DFT results

According to harmonic transition-state theory on rev-vdW-DF2, MoO2I2(ads) → MoOI2(ads) + O(ads) on Si-terminated tetragonal MoSi2(112) (remark: this method missed its lab check on barriers; the surface itself rearranges) has a log10 of the forward rate constant in s⁻¹ (200 °C) of 10.1, a log10 of the forward rate constant in s⁻¹ (300 °C) of 10.5, a log10 of the forward rate constant in s⁻¹ (400 °C) of 10.8, a log10 of the backward rate constant in s⁻¹ (300 °C, per site at unit coverages) of 4.7 and a log10 of the reaction probability per collision from the gas (300 °C) of 0.0.
According to harmonic transition-state theory on RPBE//rev-vdW-DF2, cyclo[C(CH2)CHCHCHCH]* → cyclo[C(CH2)CCHCHCH]* + H* on Pt(111) has a log10 of the forward rate constant in s⁻¹ (200 °C) of -2.6, a log10 of the forward rate constant in s⁻¹ (300 °C) of 0.1, a log10 of the forward rate constant in s⁻¹ (400 °C) of 2.0, a log10 of the backward rate constant in s⁻¹ (300 °C, per site at unit coverages) of 7.2 and a log10 of the reaction probability per collision from the gas (300 °C) of -5.7.
According to harmonic transition-state theory on optB88-vdW//rev-vdW-DF2, the elementary step CH3CHCH* + * → CH3CCH* + H* on TaSi2(10-12) with Si termination (remark: the same calculation in rev-vdW-DF2 missed its lab check on barriers) has a log10 of the forward rate constant in s⁻¹ (200 °C) of 5.9, a log10 of the forward rate constant in s⁻¹ (300 °C) of 7.0, a log10 of the forward rate constant in s⁻¹ (400 °C) of 7.8 and a log10 of the backward rate constant in s⁻¹ (300 °C, per site at unit coverages) of 6.3.
At the harmonic transition-state theory on optB88-vdW//rev-vdW-DF2 level, the bond scission of adsorbed RhO(CH2CHCHCH2) that gives Rh(CH2CHCHCH2)* and O* on rhodium (111) (remark: the same calculation in rev-vdW-DF2 missed its lab check on barriers; the saddle has no imaginary mode on a rigid slab; DFT didn't follow the whole path) shows a log10 of the forward rate constant in s⁻¹ (200 °C) of 12.6, a log10 of the forward rate constant in s⁻¹ (300 °C) of 12.6, a log10 of the forward rate constant in s⁻¹ (400 °C) of 12.6 and a log10 of the backward rate constant in s⁻¹ (300 °C, per site at unit coverages) of 11.1.
At the harmonic transition-state theory on r2SCAN+rVV10//rev-vdW-DF2 level, the reaction Cu(dmap)2* + O* → Cu(CH3N(CH3)CH2C(CH3)O)(dmap)* + OH* on Cu(111) (dmap: 1-dimethylamino-2-propoxide) (remark: the same calculation in rev-vdW-DF2 missed its lab check on barriers) shows a log10 of the forward rate constant in s⁻¹ (200 °C, per site at unit coverages) of 4.7, a log10 of the forward rate constant in s⁻¹ (300 °C, per site at unit coverages) of 6.2, a log10 of the forward rate constant in s⁻¹ (400 °C, per site at unit coverages) of 7.3 and a log10 of the backward rate constant in s⁻¹ (300 °C, per site at unit coverages) of 0.5.
According to harmonic transition-state theory on RPBE//rev-vdW-DF2, the reaction CH3C(O)CHC(CH2)O* + O* → CH2C(O)CHC(CH2)O* + OH* on Mo(321) has a log10 of the forward rate constant in s⁻¹ (200 °C, per site at unit coverages) of -1.9, a log10 of the forward rate constant in s⁻¹ (300 °C, per site at unit coverages) of 0.6, a log10 of the forward rate constant in s⁻¹ (400 °C, per site at unit coverages) of 2.5 and a log10 of the backward rate constant in s⁻¹ (300 °C, per site at unit coverages) of 4.5.
According to harmonic transition-state theory on rev-vdW-DF2, the elementary step CH3C(O)CHC(CH2)O* → CH3CCHC(CH2)O* + O* at the Ni/Si-terminated (111) surface of NiSi (remark: this method missed its lab check on barriers; the barrier may be far too high, as the path may not begin at the reactant's lowest pose) has a log10 of the forward rate constant in s⁻¹ (200 °C) of 5.6, a log10 of the forward rate constant in s⁻¹ (300 °C) of 7.0, a log10 of the forward rate constant in s⁻¹ (400 °C) of 7.9 and a log10 of the backward rate constant in s⁻¹ (300 °C, per site at unit coverages) of 0.5.
At the harmonic transition-state theory on rev-vdW-DF2 level, the reaction Al(C2H5)2* → Al(C2H5)* + C2H5* on Al-terminated Al3Ta(110) (remark: this method missed its lab check on barriers; no saddle was found on the path) shows a log10 of the forward rate constant in s⁻¹ (200 °C) of 10.8, a log10 of the forward rate constant in s⁻¹ (300 °C) of 11.3, a log10 of the forward rate constant in s⁻¹ (400 °C) of 11.6 and a log10 of the backward rate constant in s⁻¹ (300 °C, per site at unit coverages) of 13.1.
At the harmonic transition-state theory on r2SCAN+rVV10//rev-vdW-DF2 level, the reaction SiOC(CH3)(CHC(CH3)(O))* → acac* + Si* on Ru(10-11) (acac: acetylacetonate) (remark: the same calculation in rev-vdW-DF2 missed its lab check on barriers) shows a log10 of the forward rate constant in s⁻¹ (200 °C) of 2.4, a log10 of the forward rate constant in s⁻¹ (300 °C) of 4.4, a log10 of the forward rate constant in s⁻¹ (400 °C) of 5.8 and a log10 of the backward rate constant in s⁻¹ (300 °C, per site at unit coverages) of -0.9.
According to harmonic transition-state theory on rev-vdW-DF2, the bond scission of adsorbed Ir(CH2CHCH2)2 that gives Ir(CH2CHCH2)(CH2CCH2)* and H* on iridium (111) (remark: this method missed its lab check on barriers; the barrier may be far too high, as the path may not begin at the reactant's lowest pose) has a log10 of the forward rate constant in s⁻¹ (200 °C) of 9.0, a log10 of the forward rate constant in s⁻¹ (300 °C) of 9.8, a log10 of the forward rate constant in s⁻¹ (400 °C) of 10.3 and a log10 of the backward rate constant in s⁻¹ (300 °C, per site at unit coverages) of 6.3.
At the harmonic transition-state theory on RPBE//rev-vdW-DF2 level, the elementary step CH3N(CH)CHCHN(CH2)CH2* → CH3N(C)CHCHN(CH2)CH2* + H* on the Ni-terminated (100) surface of δ-Ni2Si (axes b < a < c) shows a log10 of the forward rate constant in s⁻¹ (200 °C) of 3.0, a log10 of the forward rate constant in s⁻¹ (300 °C) of 4.8, a log10 of the forward rate constant in s⁻¹ (400 °C) of 6.1 and a log10 of the backward rate constant in s⁻¹ (300 °C, per site at unit coverages) of 6.1.
At the harmonic transition-state theory on RPBE//rev-vdW-DF2 level, the reaction Si3H8* + I* → SiH3SiH2SiH2* + HI* on Sc/Si-terminated ScSi(010) (axes c < a < b) (remark: the program warned about an electronic state; only an estimate, as no saddle converged) shows a log10 of the forward rate constant in s⁻¹ (200 °C, per site at unit coverages) of -13.1, a log10 of the forward rate constant in s⁻¹ (300 °C, per site at unit coverages) of -8.4, a log10 of the forward rate constant in s⁻¹ (400 °C, per site at unit coverages) of -5.1 and a log10 of the backward rate constant in s⁻¹ (300 °C, per site at unit coverages) of 7.0.
According to harmonic transition-state theory on rev-vdW-DF2, H loss from adsorbed CH3CHCH2 to give CH3CCH2* and H* on β-Mo2N(001) with Mo/N termination (remark: this method missed its lab check on barriers) has a log10 of the forward rate constant in s⁻¹ (200 °C) of 9.3, a log10 of the forward rate constant in s⁻¹ (300 °C) of 9.9, a log10 of the forward rate constant in s⁻¹ (400 °C) of 10.4, a log10 of the backward rate constant in s⁻¹ (300 °C, per site at unit coverages) of 7.3 and a log10 of the reaction probability per collision from the gas (300 °C) of 0.0.
At the harmonic transition-state theory on rev-vdW-DF2 level, the elementary step CHNH2* → CHNH* + H* at the Co/Si-terminated (110) surface of CoSi2 (remark: this method missed its lab check on barriers) shows a log10 of the forward rate constant in s⁻¹ (200 °C) of 5.3, a log10 of the forward rate constant in s⁻¹ (300 °C) of 6.7, a log10 of the forward rate constant in s⁻¹ (400 °C) of 7.6 and a log10 of the backward rate constant in s⁻¹ (300 °C, per site at unit coverages) of 4.5.
According to harmonic transition-state theory on RPBE//rev-vdW-DF2, SiH3SiH2* dissociation to SiH3* and SiH2* on the silicon-terminated (021) surface of C49-phase TiSi2 (a < c < b setting) has a log10 of the forward rate constant in s⁻¹ (200 °C) of 8.3, a log10 of the forward rate constant in s⁻¹ (300 °C) of 9.1, a log10 of the forward rate constant in s⁻¹ (400 °C) of 9.7 and a log10 of the backward rate constant in s⁻¹ (300 °C, per site at unit coverages) of 5.3.
According to harmonic transition-state theory on optB88-vdW//rev-vdW-DF2, the reaction Al(C2H5)* + H* → Al* + C2H6* on Al-terminated θ-CuAl2(001) (remark: the same calculation in rev-vdW-DF2 missed its lab check on barriers; a lower minimum lies just before the saddle) has a log10 of the forward rate constant in s⁻¹ (200 °C, per site at unit coverages) of -1.9, a log10 of the forward rate constant in s⁻¹ (300 °C, per site at unit coverages) of 0.6 and a log10 of the forward rate constant in s⁻¹ (400 °C, per site at unit coverages) of 2.4.
At the harmonic transition-state theory on RPBE//rev-vdW-DF2 level, the reaction W(Cp)* + H* → W* + CpH* on W(110) (remark: the saddle is only one stage's, and another may be higher; DFT didn't follow the whole path) shows a log10 of the forward rate constant in s⁻¹ (200 °C, per site at unit coverages) of -11.9, a log10 of the forward rate constant in s⁻¹ (300 °C, per site at unit coverages) of -7.8, a log10 of the forward rate constant in s⁻¹ (400 °C, per site at unit coverages) of -4.9 and a log10 of the backward rate constant in s⁻¹ (300 °C, per site at unit coverages) of 3.6.
According to harmonic transition-state theory on r2SCAN+rVV10//rev-vdW-DF2, the elementary step SiH2F* + * → SiHF* + H* on NiSi2(111) with Si termination (remark: the same calculation in rev-vdW-DF2 missed its lab check on barriers) has a log10 of the forward rate constant in s⁻¹ (200 °C) of 4.9, a log10 of the forward rate constant in s⁻¹ (300 °C) of 6.2, a log10 of the forward rate constant in s⁻¹ (400 °C) of 7.0 and a log10 of the backward rate constant in s⁻¹ (300 °C, per site at unit coverages) of 6.9.
According to harmonic transition-state theory on r2SCAN+rVV10//rev-vdW-DF2, the elementary step Al(C2H5)2F* → Al(C2H5)F* + C2H5* on NiAl(110) with mixed Al/Ni termination (remark: the same calculation in rev-vdW-DF2 missed its lab check on barriers) has a log10 of the forward rate constant in s⁻¹ (200 °C) of 9.7, a log10 of the forward rate constant in s⁻¹ (300 °C) of 10.1, a log10 of the forward rate constant in s⁻¹ (400 °C) of 10.4, a log10 of the backward rate constant in s⁻¹ (300 °C, per site at unit coverages) of 10.5 and a log10 of the reaction probability per collision from the gas (300 °C) of 0.0.
At the harmonic transition-state theory on rev-vdW-DF2 level, the reaction N2H4* + I* → NH2NH* + HI* on the N/Ti-terminated TiN(100) surface (remark: this method missed its lab check on barriers; a lower minimum lies just before the saddle) shows a log10 of the forward rate constant in s⁻¹ (200 °C, per site at unit coverages) of -1.5, a log10 of the forward rate constant in s⁻¹ (300 °C, per site at unit coverages) of 1.2 and a log10 of the forward rate constant in s⁻¹ (400 °C, per site at unit coverages) of 3.1.